According to scalar-relativistic CCSD(T), an isolated neutral Ga–Kr atom pair (head-on impact, CM-frame energies, lowest electronic state obtained) (remark: not checked against measurements) has a distance of closest approach (at 1000 eV) of 0.603 Å and a distance of closest approach (at 3000 eV) of 0.419 Å.
According to scalar-relativistic r2SCAN, an isolated pair of neutral Cl and Pd atoms (lowest electronic state found, head-on collision, by centre-of-mass energy) (remark: not checked against measurements) has a distance of closest approach (at 1 eV) of 1.692 Å, a distance of closest approach (at 3 eV) of 1.619 Å, a distance of closest approach (at 10 eV) of 1.465 Å, a distance of closest approach (at 30 eV) of 1.262 Å, a distance of closest approach (at 100 eV) of 1.011 Å and a distance of closest approach (at 300 eV) of 0.795 Å.
According to scalar-relativistic CCSD(T), an isolated pair of neutral Ru and Lu atoms (lowest electronic state found, head-on collision, by centre-of-mass energy) (remark: not checked against measurements) has a distance of closest approach (at 30 eV) of 1.360 Å, a distance of closest approach (at 100 eV) of 1.138 Å and a distance of closest approach (at 300 eV) of 0.929 Å.
At the scalar-relativistic LDA level, an isolated neutral Zr–Cd atom pair (head-on impact, CM-frame energies, lowest electronic state obtained) (remark: not checked against measurements) shows a distance of closest approach (at 1 eV) of 2.170 Å, a distance of closest approach (at 3 eV) of 2.007 Å, a distance of closest approach (at 10 eV) of 1.747 Å, a distance of closest approach (at 30 eV) of 1.473 Å, a distance of closest approach (at 100 eV) of 1.173 Å and a distance of closest approach (at 300 eV) of 0.925 Å.
At the scalar-relativistic MP2 level, an isolated neutral Os–Pb atom pair (head-on impact, CM-frame energies, lowest electronic state obtained) (remark: not checked against measurements; lacks spin-orbit coupling, which matters here) shows a distance of closest approach (at 1 eV) of 2.022 Å, a distance of closest approach (at 3 eV) of 1.944 Å, a distance of closest approach (at 10 eV) of 1.794 Å, a distance of closest approach (at 30 eV) of 1.566 Å and a distance of closest approach (at 100 eV) of 1.296 Å.
According to scalar-relativistic PBE0, an isolated neutral Ag–In atom pair (head-on impact, CM-frame energies, lowest electronic state obtained) (remark: not checked against measurements) has a distance of closest approach (at 1000 eV) of 0.713 Å and a distance of closest approach (at 3000 eV) of 0.515 Å.
According to scalar-relativistic CCSD(T), an isolated pair of neutral H and Co atoms (lowest electronic state found, head-on collision, by centre-of-mass energy) (remark: not checked against measurements) has a distance of closest approach (at 3 eV) of 0.958 Å, a distance of closest approach (at 10 eV) of 0.789 Å, a distance of closest approach (at 30 eV) of 0.608 Å, a distance of closest approach (at 100 eV) of 0.4223 Å, a distance of closest approach (at 300 eV) of 0.2818 Å and a distance of closest approach (at 1000 eV) of 0.1547 Å.
At the scalar-relativistic r2SCAN level, an isolated neutral Ta–Au atom pair (head-on impact, CM-frame energies, lowest electronic state obtained) (remark: not checked against measurements) shows a distance of closest approach (at 1000 eV) of 0.770 Å and a distance of closest approach (at 3000 eV) of 0.584 Å.
According to scalar-relativistic ωB97M-V, an isolated neutral Ni–As atom pair (head-on impact, CM-frame energies, lowest electronic state obtained) (remark: not checked against measurements) has a distance of closest approach (at 1000 eV) of 0.562 Å and a distance of closest approach (at 3000 eV) of 0.3925 Å.
At the scalar-relativistic LDA level, an isolated neutral Cd–Xe atom pair (head-on impact, CM-frame energies, lowest electronic state obtained) (remark: not checked against measurements) shows a distance of closest approach (at 1 eV) of 2.572 Å, a distance of closest approach (at 3 eV) of 2.243 Å, a distance of closest approach (at 10 eV) of 1.881 Å, a distance of closest approach (at 30 eV) of 1.567 Å, a distance of closest approach (at 100 eV) of 1.251 Å and a distance of closest approach (at 300 eV) of 0.996 Å.
At the scalar-relativistic CCSD(T) level, an isolated neutral Co–Sr atom pair (head-on impact, CM-frame energies, lowest electronic state obtained) (remark: not checked against measurements) shows a distance of closest approach (at 10 eV) of 1.467 Å, a distance of closest approach (at 30 eV) of 1.250 Å, a distance of closest approach (at 100 eV) of 1.006 Å, a distance of closest approach (at 300 eV) of 0.800 Å, a distance of closest approach (at 1000 eV) of 0.588 Å and a distance of closest approach (at 3000 eV) of 0.4077 Å.
At the scalar-relativistic Hartree-Fock level, an isolated neutral Si–Cd atom pair (head-on impact, CM-frame energies, lowest electronic state obtained) (remark: not checked against measurements) shows a distance of closest approach (at 1 eV) of 2.126 Å, a distance of closest approach (at 3 eV) of 1.911 Å, a distance of closest approach (at 10 eV) of 1.606 Å, a distance of closest approach (at 30 eV) of 1.308 Å, a distance of closest approach (at 100 eV) of 1.019 Å and a distance of closest approach (at 300 eV) of 0.789 Å.
At the scalar-relativistic MP2 level, an isolated neutral V–Pb atom pair (head-on impact, CM-frame energies, lowest electronic state obtained) (remark: not checked against measurements; lacks spin-orbit coupling, which matters here; less sure, as one determinant describes the pair poorly) shows a distance of closest approach (at 10 eV) of 1.723 Å.
According to scalar-relativistic PBE0, an isolated neutral Mn–Kr atom pair (head-on impact, CM-frame energies, lowest electronic state obtained) (remark: not checked against measurements) has a distance of closest approach (at 1000 eV) of 0.569 Å and a distance of closest approach (at 3000 eV) of 0.3931 Å.
At the scalar-relativistic CCSD(T) level, an isolated neutral N–La atom pair (head-on impact, CM-frame energies, lowest electronic state obtained) (remark: not checked against measurements) shows a distance of closest approach (at 1000 eV) of 0.4594 Å and a distance of closest approach (at 3000 eV) of 0.297 Å.
According to scalar-relativistic r2SCAN, an isolated neutral P–Sb atom pair (head-on impact, CM-frame energies, lowest electronic state obtained) (remark: not checked against measurements; the basis may hold a barely bound electron too tightly) has a distance of closest approach (at 3000 eV) of 0.3811 Å.
At the scalar-relativistic PBE0 level, an isolated neutral F–Ru atom pair (head-on impact, CM-frame energies, lowest electronic state obtained) (remark: not checked against measurements) shows a distance of closest approach (at 1000 eV) of 0.4611 Å and a distance of closest approach (at 3000 eV) of 0.3014 Å.
At the scalar-relativistic r2SCAN level, an isolated pair of neutral As and Tc atoms (lowest electronic state found, head-on collision, by centre-of-mass energy) (remark: not checked against measurements; r2SCAN's free Tc atom has a configuration that isn't the lowest in CCSD(T)) shows a distance of closest approach (at 1 eV) of 1.766 Å, a distance of closest approach (at 3 eV) of 1.698 Å, a distance of closest approach (at 10 eV) of 1.554 Å, a distance of closest approach (at 30 eV) of 1.361 Å and a distance of closest approach (at 100 eV) of 1.105 Å.
At the scalar-relativistic MP2 level, an isolated neutral H–Nb atom pair (head-on impact, CM-frame energies, lowest electronic state obtained) (remark: not checked against measurements) shows a distance of closest approach (at 1 eV) of 1.211 Å, a distance of closest approach (at 3 eV) of 1.123 Å, a distance of closest approach (at 10 eV) of 0.949 Å, a distance of closest approach (at 30 eV) of 0.743 Å, a distance of closest approach (at 100 eV) of 0.519 Å and a distance of closest approach (at 300 eV) of 0.3342 Å.
According to scalar-relativistic MP2, an isolated neutral He–Be atom pair (head-on impact, CM-frame energies, lowest electronic state obtained) (remark: not checked against measurements) has a distance of closest approach (at 1000 eV) of 0.0790 Å.
According to scalar-relativistic MP2, an isolated neutral K–Rb atom pair (head-on impact, CM-frame energies, lowest electronic state obtained) (remark: not checked against measurements) has a distance of closest approach (at 1 eV) of 2.549 Å, a distance of closest approach (at 3 eV) of 2.197 Å, a distance of closest approach (at 10 eV) of 1.818 Å, a distance of closest approach (at 30 eV) of 1.471 Å, a distance of closest approach (at 100 eV) of 1.101 Å and a distance of closest approach (at 300 eV) of 0.812 Å.
At the scalar-relativistic CCSD(T) level, an isolated neutral Mg–Ga atom pair (head-on impact, CM-frame energies, lowest electronic state obtained) (remark: not checked against measurements) shows a distance of closest approach (at 1000 eV) of 0.451 Å and a distance of closest approach (at 3000 eV) of 0.2982 Å.
According to scalar-relativistic ωB97M-V, an isolated neutral Tc–Bi atom pair (head-on impact, CM-frame energies, lowest electronic state obtained) (remark: not checked against measurements; lacks spin-orbit coupling, which matters here) has a distance of closest approach (at 1 eV) of 2.078 Å, a distance of closest approach (at 3 eV) of 1.977 Å, a distance of closest approach (at 10 eV) of 1.796 Å, a distance of closest approach (at 30 eV) of 1.566 Å and a distance of closest approach (at 100 eV) of 1.272 Å.
According to scalar-relativistic CCSD(T), an isolated neutral K–Zn atom pair (head-on impact, CM-frame energies, lowest electronic state obtained) (remark: not checked against measurements) has a distance of closest approach (at 1000 eV) of 0.514 Å and a distance of closest approach (at 3000 eV) of 0.3427 Å.